DFT results

a single Fe adatom on bare β-Si3N4(0001) (unreacted with the surface) was studied in DFT-PBEsol (remark: the same calculation in r2SCAN+rVV10 missed its lab check; the surface is metastable, as it has a lower form), where its energy required to remove the adatom from the surface to vacuum as a free atom equals 5.15 eV.
one adsorbed tin atom on a dimerized Si(100)-(2×1) surface whose dimer atoms each carry a single hydrogen atom (unreacted with the surface) was studied in HSE06+D3(BJ)//r2SCAN+rVV10 (remark: the same calculation in r2SCAN+rVV10 missed its lab check; the intact adatom is only metastable), where its energy required to remove the adatom from the surface to vacuum as a free atom equals 1.20 eV.